trigonal Li2 O2 Sr1 [P-3m1, #164] | MACE-MPA-0 (machine-learned potential) | elastic constant C44: 51.79 GPa | Poisson's ratio (Hill average): 0.245 | longitudinal speed of sound in a polycrystal: 6.078 km/s | transverse speed of sound in a polycrystal: 3.531 km/s | elastic Debye temperature: 505.1 K
tetragonal Ti2 W1 Zr1 [P4/mmm, #123] | PET-MAD-S 1.6 (machine-learned potential) | elastic constant C44: 27.52 GPa | Poisson's ratio (Hill average): 0.411 | longitudinal speed of sound in a polycrystal: 4.037 km/s | transverse speed of sound in a polycrystal: 1.571 km/s | elastic Debye temperature: 201.2 K